Within ωB97X-D3(BJ), gaseous Si(NMe2)2⁺ (doublet, cation of: bis(dimethylamido)silicon) is found to have a Si-N distance (center to ligand) of 1.660 Å and a N-Si-N angle of 120 degrees.
A surface Zr atom (bonded to 5 F and 3 O; 1.8 Å below the surface's top heavy atom; one of 3 alike) of monoclinic ZrO2(-111) fluorinated to 18.0 F atoms/nm² was studied in r2SCAN+rVV10 (remark: the surface is metastable, as it has a lower form), where its shortest bond length Zr-F equals 1.89 Å, its longest bond length Zr-F equals 2.41 Å, its shortest bond length Zr-O equals 2.03 Å and its longest bond length Zr-O equals 2.19 Å.
Within LAK on r2SCAN geometries, an In atom (bonded to 4 O at 2.06 to 2.24 Å) in amorphous mixed oxide of indium, gallium and zinc in the atomic proportions 2:1:1 (melt-quench model no. 2, without defects) (remark: such values missed their lab check, which had only other elements; a learned potential made the glass) is found to have a quadrupole coupling C_Q of ¹¹⁵In of 305 MHz.
interstitial H in amorphous InGaZnO4 (cooled at 3 K/ps) (168-atom sample no. 2) was studied in r2SCAN + transition-state theory (remark: a learned potential made the glass; the activation energy is too high, to judge by measurements), where its activation energy of the defect's diffusivity (charge +1, 100 to 400 °C) equals 1.27 eV and its log10 of the diffusivity's Arrhenius prefactor in cm²/s (charge +1, 100 to 400 °C) equals -0.9.
an unsupported 4-cation-layer slab model of the (0001) surface of α-Al2O3 (corundum, R-3c) (hkl relative to a 4.8 Å × 4.8 Å × 13.0 Å cell, unpassivated) was studied in r2SCAN+rVV10 (remark: not checked against measurements; the k-mesh can miss a band edge), where its electron affinity (from the bulk band edge, mean of both faces) equals -0.54 eV.
Within ωB97M-V without VV10//ωB97X-D3(BJ), gaseous ZnCl2(AsH3) (name: (arsine)dichlorozinc) (remark: not checked against measurements) is found to have a mean static electronic polarizability of 13.0 Å³.
Dissolved W in ZrB2 [P6/mmm] (rich limits set by the pure elements or spontaneous vacancies, ignoring other compounds) was studied in DFT (r2SCAN) (remark: this method missed its lab check; may not be converged with the cell's size; this route is in doubt), where its equilibrium activation energy of diffusion by Zr vacancies, from its most stable site (Zr-rich) equals 11.25 eV and its equilibrium activation energy of diffusion by Zr vacancies, from its most stable site (B-rich) equals 8.05 eV.
gaseous MgH(OMe) (name: hydrido(methoxo)magnesium) was studied in ωB97M-V//ωB97X-D3(BJ), where its Mg 3s share of the extra electron's orbital in the relaxed anion equals 41 %, its H 1s share of the extra electron's orbital in the relaxed anion equals 14 %, its share of the extra electron's orbital in the relaxed anion that lies outside the free atoms' occupied shells equals 42 % and its root-mean-square radius of the extra electron's orbital in the relaxed anion equals 2.7 Å.
a free-standing (011) slab of monoclinic (P21/c) HfO2 with 8 cation layers (each face with 3 extra O in peroxide form per 37 Å² surface cell) was studied in one-shot HSE06 on r2SCAN+rVV10 orbitals and geometries (remark: this method missed its lab check; the k-mesh can miss a band edge), where its ionisation energy (from the bulk band edge, face with the higher vacuum level) equals 9.71 eV and its ionisation energy (from the bulk band edge, face with the lower vacuum level) equals 8.47 eV.
the gas-phase reaction GaMe2Et → GaMeEt + Me was studied in a collision-limit estimate on ωB97M(2)//PBE0-D3(BJ) (remark: not checked against measurements), where its log10 of an upper bound on the high-pressure rate constant in s⁻¹ (200 °C) equals -17.4, its log10 of an upper bound on the high-pressure rate constant in s⁻¹ (300 °C) equals -11.2 and its log10 of an upper bound on the high-pressure rate constant in s⁻¹ (400 °C) equals -6.9.
InGaZnO4 (R3m) with Sn on 11.1% of the Ga sites (1.4×10²¹ cm⁻³) (crystal with Ga and Zn in separate layers, periodic array of neutral dopants, at the undoped r2SCAN lattice, no spin-orbit coupling) was studied in LAK on r2SCAN geometries (remark: not checked against measurements), where its number of free electrons per dopant equals 1.
Within DFT (r2SCAN), the C_Si-As_Si associate in α-quartz silicon(IV) oxide (in the q = +1 charge state) (remark: such values missed their lab check) is found to have an initial-state Si 2p binding-energy shift from the perfect crystal (one atom 3.2 Å from the defect's centre) of 1.41 eV, an initial-state O 1s binding-energy shift from the perfect crystal (one atom 3.3 Å from the defect's centre) of 1.50 eV, an initial-state Si 2p binding-energy shift from the perfect crystal (one atom 3.5 Å from the defect's centre) of 1.48 eV, an initial-state Si 2p binding-energy shift from the perfect crystal (one atom 3.6 Å from the defect's centre) of 0.87 eV, an initial-state Si 2p binding-energy shift from the perfect crystal (one atom 3.9 Å from the defect's centre) of 1.43 eV and an initial-state Si 2p binding-energy shift from the perfect crystal (one atom 4.0 Å from the defect's centre) of 0.85 eV.
Mg_i in CuAu-ordered Ga0.5Al0.5As [P-4m2] (alloy with ordered site occupancies) was studied in DD-RSH-CAM (remark: a lower state may be missing; the guest may have taken a host atom's site; this method missed its lab check), where its transition level above valence band (+2/0) equals 1.27 eV and its transition level below conduction band (+2/0) equals 0.77 eV.
B_N in h-boron nitride (at the measured lattice, charge 0, atom: B with 3 B at 1.60 Å, part of the defect) was studied in r2SCAN ΔSCF (remark: such values missed their lab check, which had only other elements), where its initial-state part of the B 1s shift (relative to the perfect crystal) equals -3.38 eV.
Within HISS, F on O's site in amorphous In-Ga oxide (In:Ga = 1:5) (at an O site originally bonded to Ga at 1.85 Å, Ga at 1.86 Å, In at 2.18 Å, Fermi level at the conduction band minimum, against ½F2 and ½O2) (remark: a learned potential made the glass; not checked against measurements; one site in one model) is found to have a formation energy (charge +1) of 0.08 eV and a formation energy (charge -1) of 0.28 eV.
Within rev-vdW-DF2//r2SCAN+rVV10, the reaction [C2H3O2]* + Ru(tmm)(CO)3 → [C2H3O2]Ru(tmm)(CO)2* + CO (Ru(tmm)(CO)3 = tricarbonyl(trimethylenemethane)ruthenium) at a full inhibitor layer of acetic acid (bound by AcOH + OH* → C2H3O2* + H2O; 4.1 per nm²) on a-TiO2 slab with 4.1 surface OH per nm² (1.46 nm² supercell) (remark: not checked against measurements; an unconfirmed saddle; one patch of a glass that a learned potential made) is found to have a transition-state energy (relative to the separated reactants) of 1.22 eV and an activation barrier (from the adsorbed state) of 1.90 eV.